Calculated properties

hexagonal Cd2Sc (space group No. 191) (on the lattice of ScZn2) was studied in HSE06, where its density of states within about 0.2 eV of the Fermi energy equals 0.443 states/eV per atom and its ⟨vF⟩ equals 6.518 10⁵ m/s.
Within MACE-MPA-0 (machine-learned potential), rhombohedral AlBGa4N6 (space group No. 146) (-2% uniaxial strain along [0001]) is found to have an atomic volume of 10 Å3/atom.
tetragonal CdMn2Si (space group No. 123) was studied in PET-OMat-S (machine-learned potential), where its incompressibility equals 115 GPa.
Sr3As2 (space group P-3m1) was studied in PBEsol, where its incompressibility equals 36 GPa.
Within MGGAC, trigonal Hf2S2Se4Ti (space group No. 156) (-3% biaxial strain in the (0001) plane) is found to have a calculated band-gap energy of 0.0 eV.
Within TASK, monoclinic MgN4TiZnZr (space group No. 10) (remark: doubtful) is found to have a direction-averaged hole mass mh (harmonic mean) of 0.747 m0.
Within LDA, monoclinic BrCd2Cl5Cs2 (space group No. 8) is found to have an atomic volume of 28 Å3/atom.
Within r2SCAN, tetragonal AlGaIn4Sc6 (space group No. 139) is found to have a formation energy of -0.6 eV atom⁻¹.
rhombohedral C5Si2TiW2 (space group No. 160) (+1% uniaxial strain along [0001]) was studied in PBEsol (remark: without LO-TO splitting), where its ω_max(Γ) equals 769 cm-1.
Within r2SCAN, trigonal Cl6CsSnY (space group No. 149) (-1.5% biaxial strain in the (0001) plane) is found to have a (0001) out-of-plane strain of 2.593 %.
Within PBEsol, hexagonal KLiS (space group No. 187) is found to have a lowest optical phonon frequency at Γ (imaginary shown as negative) of 131.8 cm-1, an ε∞ (isotropic average) of 3.635, a direction-averaged n(0) of 1.907 and an optical anisotropy Δn (ne − no) of 0.026.
Within r2SCAN, cubic LaRu2 (space group No. 227) (on the lattice of LaCo2) is found to have a density of states within about 0.2 eV of the Fermi energy of 1.152 states/eV per atom.